Computed values

BiAsS3, two-dimensional (2D) nanosheet
functional: revPBE
E_form: -0.20 eV/atom

GePtS2Se2 [P2/m, No. 10]
functional: PET-OMAD-S (machine-learned potential)
remark: doubtful: it includes the strain energy of another functional's geometry
E_form: -0.34 eV/atom

CsCu4Se3 [P4/mmm, No. 123]
functional: RPBE
remark: doubtful: it includes the strain energy of another functional's geometry
E_form: -0.21 eV/atom

NiPd [P63/mmc]
functional: MACE-MPA-0 (machine-learned potential)
E_form: 0.08 eV/atom

Sn2GeSiO8 [P-4m2, No. 115]
functional: LAK
remark: doubtful: it includes the strain energy of another functional's geometry
E_form: -1.91 eV/atom

AlB2N2As [Cm]
functional: rVV10
E_form: -0.44 eV/atom

Hf2TiCN2 [P-3m1, No. 164]
functional: SevenNet-0 (machine-learned potential)
E_form: -1.54 eV/atom

Hf2Mo2S3Te5 [Pm, No. 6]
functional: PET-OMat-S (machine-learned potential)
remark: doubtful: it includes the strain energy of another functional's geometry
E_form: -0.62 eV/atom

AgLi7O4 [R-3m, No. 166]
functional: LDA
remark: doubtful: it includes the strain energy of another functional's geometry
E_form: -1.61 eV/atom

CaMn2Pb2 [I4/mmm, No. 139], in the ferromagnetic phase
functional: PBE
E_form: 0.16 eV/atom

AgTiS2 [C2/m]
functional: MACE-MPA-0 (machine-learned potential)
E_form: -0.91 eV/atom

TiMo3N4 [P2/m, No. 10]
functional: BLYP
E_form: -0.85 eV/atom

Tb3Ni13B2 [P6/mmm, No. 191]
functional: PBE
E_form: -0.43 eV/atom

KNbSe3 [R3m]
functional: LDA
E_form: -0.79 eV/atom

V2PbGe [Pmmm, No. 47]
functional: PBE
remark: doubtful: it includes the strain energy of another functional's geometry
E_form: 0.39 eV/atom

Lu4PdCd [F-43m]
functional: BLYP
remark: doubtful: it includes the strain energy of another functional's geometry
E_form: -0.44 eV/atom

Nb4AsP3 [P1]
functional: PBE
E_form: -0.95 eV/atom

Pd4GeSn [P-6m2]
functional: MACE-MPA-0 (machine-learned potential)
E_form: -0.44 eV/atom

Ti2SiGe [C2/m, No. 12]
functional: PET-OMAD-S (machine-learned potential)
E_form: -0.57 eV/atom

Sc2CO [P-6m2]
functional: PBE
E_form: -1.79 eV/atom

zinc germanium nitride [R3m, No. 160]
functional: PBE+D3
E_form: -0.07 eV/atom

InGa2AlO6 [R3]
functional: PBE
remark: doubtful: it includes the strain energy of another functional's geometry
E_form: -1.98 eV/atom

WMoO4 [P-6m2]
functional: LDA
remark: doubtful: it includes the strain energy of another functional's geometry
E_form: -2.28 eV/atom

WNbC2 [P4/mmm, No. 123]
functional: PET-OMat-S (machine-learned potential)
E_form: -0.12 eV/atom

Pb4MoWCr2O12 [I4/mmm, No. 139]
functional: PBE
remark: not the ground state; doubtful
E_form: -1.69 eV/atom

V4S7Se [R3m, No. 160]
functional: PBEsol
remark: doubtful: it includes the strain energy of another functional's geometry
E_form: -0.91 eV/atom

TiRuP [P-62m, No. 189]
functional: PBEsol
E_form: -1.09 eV/atom

In2YAlN4 [P3m1, No. 156]
functional: PET-MAD-S 1.6 (machine-learned potential)
E_form: -0.78 eV/atom

SnGeS4, two-dimensional (2D) nanosheet
functional: MACE-MPA-0 (machine-learned potential)
E_form: -0.27 eV/atom

Sn2TiNbO6 [P4/mmm, No. 123]
functional: SevenNet-l3i5 (machine-learned potential)
E_form: -2.04 eV/atom

HfNbO4 [P-4m2, No. 115]
functional: vdW-DF-cx
remark: doubtful: it includes the strain energy of another functional's geometry
E_form: -3.12 eV/atom

Sc2PCl3 [P4/mmm]
functional: PBEsol
E_form: -1.67 eV/atom